Q: What does rev-vdW-DF2 give for atomic H adsorbed on Ir(211) precovered with 9.1 NH per nm² (1.09 nm² cell) (remark: the layer rearranges into a higher form than its reference, and a lower one may exist)?
A: The net Bader charge on the adsorbate is -0.15 e, the work function change on adsorption is -0.03 eV and the highest harmonic wavenumber of the adsorbate is 1452 cm-1.

Task: estimate the rev-vdW-DF2 result for surface-bound CH₃C(CH₂)₂NH₂ on (001)-oriented, Mo/N-terminated beta-phase Mo₂N.
Answer: net Bader charge on the adsorbate -0.75 e, work function change on adsorption (one adsorbate per 1.08 nm²) -0.56 eV and highest harmonic wavenumber of the adsorbate 3381 cm-1

Q: What does r²SCAN+rVV10 give for 1,3-cyclohexadiene adsorbed on hydroxylated α-Al2O3(0001), with 15.3 bridging OH per nm² (coverage 0.73 per nm², intact)?
A: The net Bader charge on the adsorbate is 0.03 e and the vacuum level shift on adsorption is 0.08 eV.

Q: What does r²SCAN+rVV10 give for EtOH adsorbed on amorphous SiO2 with 4.1 Si-CH3 per nm² (coverage 0.69 per nm², intact) (remark: one small patch, and a learned potential made the glass)?
A: The net Bader charge on the adsorbate is 0.00 e and the vacuum level shift on adsorption is 0.19 eV.

Q: What does r²SCAN+rVV10 give for GaMe3 adsorbed on fluorinated bixbyite In2O3(111), with 3.4 bridging F per nm² (coverage 0.56 per nm², intact) (remark: at best metastable, as a reacted form is lower in r2SCAN+rVV10)?
A: The net Bader charge on the adsorbate is 0.10 e and the vacuum level shift on adsorption is -0.14 eV.

Task: estimate the rev-vdW-DF2 result for Ta((CH3)3CNH2)(NH) adsorbed on N-terminated ε-TaN(10-11).
Answer: net Bader charge on the adsorbate -0.06 e, work function change on adsorption (one adsorbate per 1.12 nm²) -1.31 eV and highest harmonic wavenumber of the adsorbate 3333 cm-1

Q: What does rev-vdW-DF2 give for HI on the (110) surface of molybdenum precovered with 10.7 oxygen atoms per nm² (1.12 nm² cell) (remark: the layer has a lower arrangement that the search missed)?
A: The net Bader charge on the adsorbate is 0.16 e, the work function change on adsorption is -0.59 eV and the highest harmonic wavenumber of the adsorbate is 2006 cm-1.

Task: estimate the rev-vdW-DF2 result for SiCl3 adsorbed on Co/Si-terminated CoSi2(110).
Answer: net Bader charge on the adsorbate -0.22 e, work function change on adsorption (one adsorbate per 1.21 nm²) 0.35 eV and highest harmonic wavenumber of the adsorbate 513 cm-1

Q: What does rev-vdW-DF2 give for ring-C6 adsorbed on Al/Ni-terminated NiAl(110) (ring-C6: a ring of bare carbon atoms)?
A: The net Bader charge on the adsorbate is -3.20 e, the work function change on adsorption (one adsorbate per 0.94 nm²) is 0.23 eV and the highest harmonic wavenumber of the adsorbate is 1185 cm-1.

Q: What does r²SCAN+rVV10 give for Ti(OiPr)4 adsorbed on bare Cu(111) (coverage 0.67 per nm², intact)?
A: The net Bader charge on the adsorbate is -0.09 e and the work function change on adsorption is -1.83 eV.

Task: estimate the r²SCAN+rVV10 result for C2H5OH* on an otherwise adsorbate-free Ru(0001) facet (coverage 0.99 per nm², intact).
Answer: net Bader charge on the adsorbate 0.02 e and work function change on adsorption -0.94 eV

Task: estimate the rev-vdW-DF2 result for H2 adsorbed on Al-terminated RuAl(100) precovered with 1.9 tmm per nm² (1.07 nm² cell, tmm: trimethylenemethane).
Answer: net Bader charge on the adsorbate -0.02 e, work function change on adsorption -0.02 eV and highest harmonic wavenumber of the adsorbate 4238 cm-1